PBE run on SrIrSi3 (No. 107) finished: density = 6.55 g/cm³, energy above competing phases = -49 meV/atom, cohesive energy = 5.13 eV/atom, states at Fermi level = 0.36 per eV per atom
r2SCAN+U run on Mo2ClF5 (No. 109) finished: largest altermagnetic splitting = 0.43 eV, mean altermagnetic splitting = 0.071 eV, lead of the best altermagnetic order over the best other = 7.0 meV per magnetic atom
PBE run on wurtzite-stannite copper zinc silicon selenide finished: density = 5.10 g/cm³, energy above competing phases = 8 meV/atom, cohesive energy = 3.30 eV/atom [observed: density = 5.242 g/cm³ (wurtz-stannite, 300 K, X-ray)]
PBE run on GdFeSi (P4/nmm) finished: density = 7.37 g/cm³, energy above competing phases = -49 meV/atom, cohesive energy = 5.01 eV/atom, states at Fermi level = 0.61 per eV per atom